First-principles data

Q: What does r2SCAN give for ZnZr<sub>5</sub>Sb<sub>3</sub> [P6<sub>3</sub>/mcm]?
A: The rms displacement along one axis at 0 K (Zr) is 0.036 Å, the rms displacement along one axis at 0 K (Zn) is 0.042 Å and the rms displacement along one axis at 0 K (Sb) is 0.034 Å.